Computed values

* Ge1 Sb1 Te3 (space group P2₁/m, No. 11), 2D form, thickness of 2 layers: HSE WF 5.05 eV
* Pt1 S1 Sn1(100) slab (space group Pca2₁, No. 29), film thickness 9.2 Å: r²SCAN (remark: doubtful: this method may have relaxed the cell to another structure than the given one) theoretical minimum direct band gap 0.454 eV
* MgNi3 (space group C2/m), In substituting for Mg (20-fold site), 1 in 9: GGA-PBEsol density of states within about 0.4 eV of the Fermi energy 1.137 states/eV per atom, spin polarization near E_F -1.90 %, total spin magnetic moment of the cell 0.634 μB, largest single-site spin moment (m_max) 0.031 μB
* Ge3 Hf5 N1 (space group P6₃/mcm, No. 193), Cᵢ (q = 0) center, 36-atom simulation cell: HSE12 density of states within about 0.4 eV of the Fermi energy 0.265 states/eV per atom
* Ta2RhC (space group R-3m), neutral Rh vacancy, 28-atom cell: MS-B86bl density of states within about 0.4 eV of the Fermi energy 0.552 states/eV per atom
* ordered Sc₂SiTe₀.₂₅Se₀.₇₅ (space group R-3m, No. 166): PET-OMat-S (machine-learned potential) C44 57.73 GPa, highest phonon frequency at q = 0 for the cell used in the calculation 342.7 cm-1, ΔE_mix vs. R-3m Sc₂SiTe and R-3m Sc₂SiSe 12.53 meV/atom, isotropic Poisson ratio (VRH) 0.261, polycrystalline longitudinal sound velocity 5.547 km/s, transverse acoustic velocity v_T in polycrystalline form 3.155 km/s
* Ge1 Mg4 Rh5(110) slab (space group P4/mmm, No. 123), film thickness 8.6 Å: r²SCAN WF 4.37 eV
* cinnabar-type HgSe (space group P3221), Mn substituting for Hg, 1 in 12: PBEsol+SOC total spin magnetic moment of the cell 4.997 μB, largest single-site spin moment (m_max) 4.219 μB, highest atom-resolved orbital moment m_L in absolute value 0.017 μB
* skippenite (Bi₂Se₂Te) (space group R-3m, No. 166), Cd_Bi center, 1 of 14 replaced: rVV10 ΔE_sub 0.38 eV
* GaAl3N4 (space group P21), In substituting for Ga, 1 in 4: optB88-vdW (remark: doubtful: it includes the strain energy of another functional's geometry) ΔE_sub 1.57 eV
* BaYCuSe3 (space group P21/m): HISS theoretical band gap E_g 1.86 eV
* Ba1 Ge1 P1 Rh2(100) slab (space group I4mm, No. 107), film thickness 6.0 Å: vdW-DF3-opt1 (remark: doubtful: it includes the strain energy of another functional's geometry) γ_surf 1.41 J/m²
* Cu1 Ge2 Hf2 (space group C2/m, No. 12): r²SCAN+SOC atomic volume 16.7 Å³/atom
* Al6 As3 Ga1 P4 (space group R3m, No. 160), Al_As (q = 0) center (site 1 of 3), relative to the pure elements, supercell of 42 atoms: r²SCAN+D3(BJ) (remark: doubtful: it includes the strain energy of another functional's geometry) formation energy 4.26 eV
* ZnTiF₆ (zinc hexafluorotitanate) (space group Fm-3m, No. 225), Zn_Ti (q = 0) center, 32-atom simulation cell: TASK total spin magnetic moment of the cell 2 μB, largest single-site spin moment (m_max) 0.279 μB
* InSb (indium(III) antimonide), Gd_In center, 1 of 16 replaced: r²SCAN ΔE_sub -0.57 eV
* Mn6CN2 (space group P-31m): r²SCAN density of states within about 0.2 eV of the Fermi energy 0.533 states/eV per atom, spin polarization near E_F -17.81 %, largest single-site spin moment (m_max) 2.538 μB
* Cr3C2 (space group R-3c): r²SCAN lowest ω_opt(Γ) (< 0 if imaginary) -118.0 cm-1
* Cd5 Hg1 S2 Se4 (space group P3, No. 143): SevenNet-0 (machine-learned potential) C44 11.72 GPa, isotropic Poisson ratio (VRH) 0.368
* V2 W5, slab model of the (001) surface, approximately 14 Å thick, {310} in cubic notation, with tantalum replacing the outermost tungsten: WC density of states within about 0.2 eV of the Fermi energy 0.760 states/eV per atom
* ordered Mg₀.₇₅Zn₀.₂₅O(100) slab (space group Imm2, No. 44), film thickness 3.5 Å: r²SCAN γ_surf 1.27 J/m²
* Br5 Sb1 Sr4(010) slab (space group C2/m, No. 12), film thickness 9.2 Å: r²SCAN γ_surf 0.42 J/m²
* Ag2 Al5 (space group I4/mmm, No. 139): r²SCAN+rVV10 density of states within about 0.4 eV of the Fermi energy 0.338 states/eV per atom
* HgZnSTe (space group I212121), neutral Hg vacancy, 32-atom cell: r²SCAN+SOC theoretical largest energy gap near the Fermi level 0.850 eV, theoretical energy gap between occupied and unoccupied states 0.850 eV